Computed values

BEEF-vdW against the same mixture relaxed again predicts that NaSnS2 (R-3m) (compare: mixture) has an energy in BEEF-vdW above the mixture of its competing phases of 71 meV per atom.
r²SCAN predicts that Co$_3$Al$_2$Sn$_2$ (Immm) has a density of 7.51 g/cm³, an energy above competing phases of 181 meV/atom, a cohesive energy of 4.11 eV/atom and a states at Fermi level of 0.36 per eV per atom.
r²SCAN gives a (11$\bar{2}$2)-oriented MnGe surface (P6$_3$/mmc) a surface energy of 1.3 J/m2.
r²SCAN predicts that OsAl2 (I4/mmm) (temperature: 300) has a lattice thermal conductivity along c at 300 K by the Boltzmann equation in r2SCAN of 22.76 W/(m K).
r2SCAN+rVV10 predicts that BaZr(BO$_3$)$_2$ (R$\bar{3}$) has an energy of formation of -3.2 eV/atom.
r²SCAN gives InGeTe (R-3m) a density of 5.41 g/cm³, an energy above competing phases of 40 meV/atom, a cohesive energy of 3.13 eV/atom and a states at Fermi level of 0.01 per eV per atom.
r²SCAN gives orthorhombic perovskite CaIrO$_3$ a density of 8.15 g/cm³, an energy above competing phases of 39 meV/atom, a cohesive energy of 5.41 eV/atom and a states at Fermi level of 0.32 per eV per atom.
the RPA on a reaction (on r2SCAN's orbitals) predicts that MgZr$_2$H$_6$ (P$\bar{3}$m1) (reaction: release_H2) has an energy to give off H2 by the RPA of 0.68 eV per molecule.
r²SCAN gives ScS (P6$_3$/mmc) a bulk modulus of 104 GPa.
r²SCAN gives Al2AsP (P-4m2) a density of 3.06 g/cm³, an energy above competing phases of 7 meV/atom and a cohesive energy of 4.04 eV/atom.
r²SCAN predicts that Zr$_2$Nb (P4/nmm) has a net moment of 0.0 μB/atom.
r²SCAN predicts that W3Mn3C (Fd-3m) has a shear modulus of 143 GPa and a Young's modulus of 349 GPa.
r²SCAN predicts that Ba$_{10}$GdY$_4$Cu$_{15}$O$_{35}$ (Pmmm) has an energy of formation of -2.1 eV/atom.
r²SCAN predicts that chalcopyrite-type CuPN$_2$ has a density of 5.33 g/cm³, an energy above competing phases of 11 meV/atom and a cohesive energy of 4.48 eV/atom.
r²SCAN gives a (010)-oriented HfFeAl surface (Cmcm) a work function of 4.0 eV.
r²SCAN gives SrO (Pm-3m) a bulk modulus of 102 GPa. In experiments on SrO (NaCl type, Fm-3m), the bulk modulus is 91 GPa (mean cation polyhedral modulus, equals crystal's by symmetry).
diffusion Monte Carlo on cohesion (with LDA's fixed nodes, against r2SCAN+rVV10) gives KNa$_2$YBr$_6$ (R3) a correction by diffusion Monte Carlo to the cohesive energy of 0.01 eV per atom.
r²SCAN predicts that Cd$_4$MnS$_5$ (R3m) has a volume of 25 Å³/atom.
r²SCAN gives a (131)-oriented MnCoB$_3$ surface (Cmcm) a work function of 5.0 eV.
r²SCAN predicts that Mg$_2$AsF (P2$_1$/m) has a bulk modulus of 41 GPa.
r²SCAN gives pyrite-type SiN$_2$ a density of 4.26 g/cm³, an energy above competing phases of 375 meV/atom and a cohesive energy of 5.37 eV/atom.
r2SCAN+rVV10 gives a (101)-oriented Cd$_5$OS$_4$ surface (I$\bar{4}$m2) a surface energy of 0.7 J/m2.
r²SCAN gives Sm3FeAlS7 (P63) (remark: 4f levels left out) a calculated band gap of 0.7 eV.
r²SCAN predicts that a (211)-oriented Pd$_8$In surface (I4/mmm) has a surface energy of 1.6 J/m2.